Simulation summary

methylated amorphous SiO2 with 2.8 × 10¹⁴ Si-CH3/cm² and 1.4 × 10¹⁴ OH/cm² (SiOCH model), reaction [C4H12NSi]* + RuCpEt(CO)2 → [C4H12NSi]Ru(C5H5)Et(CO)* + CO (RuCpEt(CO)2 = dicarbonyl(cyclopentadienyl)(ethyl)ruthenium) at a full inhibitor layer of bis(dimethylamino)dimethylsilane (bound by SiMe2(NMe2)2 + H* → SiC4H12N* + C2H7N; 0.7 per nm²), 1.45 nm² supercell, gas pressure 10 Pa; transition-state theory on r2SCAN+rVV10 (remark: not checked against measurements; from a constrained structure, not a true saddle; one patch of a glass that a learned potential made; the slab may have a lower form; with estimated vibrations); log10 of the net rate per site in s⁻¹, ignoring competing reactions (150 °C): -24.1; log10 of the net rate per site in s⁻¹, ignoring competing reactions (250 °C): -19.8; log10 of the net rate per site in s⁻¹, ignoring competing reactions (350 °C): -16.8